Task: estimate the rev-vdW-DF2 result for Ir(MeCp)(cod) adsorbed on Ir(111) precovered with 1.2 (MeCp) per nm² (1.61 nm² cell, cod: 1,5-cyclooctadiene).
Answer: longest Ir-C bond length within the adsorbate 2.31 Å and longest C-C bond length within the adsorbate 1.54 Å

Task: estimate the rev-vdW-DF2 result for Ir(acac)(CO)2 adsorbed on Al/Ir-terminated IrAl(110) (acac: acetylacetonate).
Answer: longest Ir-C bond length within the adsorbate 2.06 Å

Task: estimate the rev-vdW-DF2 result for Ir(CH3C(O)CHC(CH2)O)(CO)2 adsorbed on Si-terminated IrSi(011) (axes b < a < c) (remark: a bond is so stretched that an adsorbate may be little more than its pieces).
Answer: longest Ir-C bond length within the adsorbate 1.89 Å